crystal & space group & system & method & theoretical minimum vertical band gap [eV] & lab value \\
\hline
zinc-blende CdS & #216 & at 4 GPa & GW (G0W0 from PBE) & 2.298 & CdS (sphalerite, F-43m) at ambient pressure: band gap 2.4 eV \\